DFT results

C12H15ClFN [P21, #4] by r2SCAN+rVV10 → electron density of states mass 3.4 m_e, effective density of conduction states at 300 K 1.6e+20 per cm³, distance to the next conduction band 0.26 eV, hole mass 5.8 m_e, hole density of states mass 5.0 m_e, effective density of valence states at 300 K 2.8e+20 per cm³
Ta3Be2 [P4/mbm, #127] by r2SCAN → mean Bader charge (Ta) 0.23 e, mean Bader charge (Be) 0.04 e
Cu3Fe2(SeO3)6 [P21/c] by r2SCAN+U → largest spin moment within a sphere 4.00 μB, best other order less best altermagnet -3.1 meV per magnetic atom
MgAuGa [P-62m, #189] by r2SCAN → states at the Fermi level per eV per atom of its element (Au 5d) 0.062, states at the Fermi level per eV per atom of its element (Ga 4s) 0.060, states at the Fermi level per eV per atom of its element (Ga 4p) 0.42